Compound & Symmetry & Case & Method & Theoretical bandgap energy [eV] & lab value \\
\hline
NiRuSi$_2$ & P2$_1$ & (001) face, 13.7-Å-thick slab & DFT (LDA) & 0.0 & - \\
HgTe (mercury(II) telluride) & I$\bar{4}$m2 & (100) face, 8.8-Å-thick slab & r2SCAN+rVV10 & 0.0 & bulk HgTe (phase not stated): band gap 0.0 eV (zero-gap material) \\
PtGe$_2$ (platinum digermanide) & - & thin (100)-oriented layer, roughly 12 Å in thickness, outermost Ge sites occupied by Cu & rev-vdW-DF2 & 0.0 & - \\
LiCsBr$_2$ & P4/nmm & (100) face, 10.5-Å-thick slab & HSE06@PBE & 5.4 & - \\